DFT results

With DD-PBE0 on HSE06 geometries, we obtain for a B substitutional on Mg paired with a B substitutional on Mg (B(Mg)–B(Mg)) in MgO (space group No. 225) (charge +1, spin 1/2, about C2 symmetry, nucleus: O with 1 B at 1.43 Å and 4 Mg at 2.01 to 2.41 Å, 1.43 Å from the atom with the most spin, mean of 2 alike) (remark: this charge is never the stable one) an isotropic ¹⁷O HFCC of -24.2 MHz, an axial component of the ¹⁷O hyperfine tensor, (A∥ − A_iso)/2 of -11.7 MHz, a nuclear quadrupole coupling constant of ¹⁷O of -4.76 MHz and a local spin population from Voronoi analysis of 0.064 electrons.